| Formula | Space group | System | Theory | Remark | Result |
|---|---|---|---|---|---|
| HfZr5C5 | P-1 | neutral N interstitial, 33-atom cell | HISS | - | density of states N(E) averaged over approximately E<sub>F</sub> ± 0.4 eV 0.181 states/eV per atom |
| Zr<sub>5</sub>Fe<sub>2</sub>Pd | I4/mcm | - | MS-B86bl | - | density of states N(E) averaged over approximately E<sub>F</sub> ± 0.4 eV 0.925 states/eV per atom |
| RuFeCoGa | F-43m | substitutional Zn on the Co site (Zn<sub>Co</sub>), 25% Zn | LDA | - | density of states N(E) averaged over approximately E<sub>F</sub> ± 0.4 eV 0.648 states/eV per atom; spin polarization near E<sub>F</sub> -20.41 %; total magnetic moment per cell 16.83 μB; largest local spin magnetic moment μ<sub>spin</sub> 2.793 μB |
| HfVMn4 | F-43m | - | TM | doubtful | density of states N(E) averaged over approximately E<sub>F</sub> ± 0.4 eV 1.293 states/eV per atom; spin polarization near E<sub>F</sub> 14.00 %; largest local spin magnetic moment μ<sub>spin</sub> 0.871 μB |
| MgLa<sub>2</sub>Zn<sub>3</sub>In<sub>4</sub> | C222 | - | r2SCAN+rVV10+SOC | - | density of states N(E) averaged over approximately E<sub>F</sub> ± 0.4 eV 0.326 states/eV per atom |
| TaV<sub>5</sub>W<sub>6</sub> | Immm | - | TM | - | density of states N(E) averaged over approximately E<sub>F</sub> ± 0.4 eV 0.872 states/eV per atom |
| Sn2GeSi | Pm | - | vdW-DF3-opt1 | - | density of states N(E) averaged over approximately E<sub>F</sub> ± 0.4 eV 0.089 states/eV per atom |
| Mo5RuAgAl | Pmm2 | - | vdW-DF3-opt2 | doubtful: the average over energy may be far from the value at the Fermi level itself, and can even change the other way | density of states N(E) averaged over approximately E<sub>F</sub> ± 0.4 eV 0.635 states/eV per atom |
| WNi2Co | Ama2 | - | PBEsol | - | density of states N(E) averaged over approximately E<sub>F</sub> ± 0.4 eV 0.806 states/eV per atom |
| VS | P-6m2 | neutral H at an interstitial site (H<sub>i</sub>), 36-atom cell | r2SCAN-L | - | density of states N(E) averaged over approximately E<sub>F</sub> ± 0.4 eV 0.717 states/eV per atom |
| Rh5InAl4 | P4/mmm | - | HSEsol | - | density of states N(E) averaged over approximately E<sub>F</sub> ± 0.4 eV 0.187 states/eV per atom |
| NbW<sub>2</sub>MoCo<sub>8</sub> | P-4m2 | neutral vacancy on the Co sublattice (V<sub>Co</sub>) (site 1 of 2), 24-atom cell | PBEsol | - | density of states N(E) averaged over approximately E<sub>F</sub> ± 0.4 eV 1.462 states/eV per atom; spin polarization near E<sub>F</sub> 0.13 %; total magnetic moment per cell 0.252 μB; largest local spin magnetic moment μ<sub>spin</sub> 0.494 μB |